First-principles data

Al₂Ga₂As₂O₉ (Pbam, no. 55) was studied in r²SCAN, where its energy above the ground-state hull equals 0.0 meV atom⁻¹, its cohesive energy of the solid equals 5.17 eV per atom and its volumetric mass density equals 4.64 g/cm³.
Within r²SCAN, ZnI₂O₆ (P2₁, no. 4) is found to have a mean Zn on-site force constant of 127 N/m, a mean I on-site force constant of 602 N/m and a mean O on-site force constant of 213 N/m.
Within HSE06+SOC, holes in K2TeCl6 (P21/c) is found to have a Seebeck coefficient S at T = 600 K and doping concentration 1e+18 cm⁻³ of 741 uV/K, a Seebeck coefficient S at T = 600 K and doping concentration 1e+19 cm⁻³ of 542 uV/K, a Seebeck coefficient S at T = 600 K and doping concentration 1e+20 cm⁻³ of 345 uV/K and a Seebeck coefficient S at T = 600 K and doping concentration 1e+21 cm⁻³ of 151 uV/K.
La4Co3MnO12 (P-1) (at 300 K) was studied in r2SCAN+U, where its frequency below which phonons contribute 50% of κL equals 60 cm^-1 and its frequency below which phonons contribute 90% of κL equals 268 cm^-1.
Within r2SCAN+SOC, valence-band holes in Na₂SnO₆H₆ (R3̄, no. 148) (remark: The holes are so heavy that they may hop rather than move in bands, which the calculation assumes) is found to have a Seebeck coefficient S at T = 300 K and doping concentration 1e+18 cm⁻³ of 804 uV/K, a Seebeck coefficient S at T = 300 K and doping concentration 1e+19 cm⁻³ of 606 uV/K, a Seebeck coefficient S at T = 300 K and doping concentration 1e+20 cm⁻³ of 407 uV/K and a Seebeck coefficient S at T = 300 K and doping concentration 1e+21 cm⁻³ of 205 uV/K.
Within HSE06+SOC, valence-band holes in Bi₂Si₂O₇ (C2/m, no. 12) is found to have a maximum power factor divided by relaxation time at 300 K of 8.7 ×10¹⁰ W/(m K² s), a maximum power factor divided by relaxation time at 600 K of 21 ×10¹⁰ W/(m K² s) and a maximum power factor divided by relaxation time at 900 K of 32 ×10¹⁰ W/(m K² s).
The arsenic 3d5/2 core state in stibioclaudetite (SbAsO₃) was studied in HSE06, where its binding energy below the valence band edge equals 41.31 eV.
CoSbP (P2₁/c, no. 14) was studied in HSE06+SOC, where its relaxation-time-normalized conductivity at 300 K (undoped, third-highest principal value) equals 0.0047 ×10¹⁸ per Ω m s, its relaxation-time-normalized conductivity at 600 K (undoped, third-highest principal value) equals 0.26 ×10¹⁸ per Ω m s and its relaxation-time-normalized conductivity at 900 K (undoped, third-highest principal value) equals 1.5 ×10¹⁸ per Ω m s.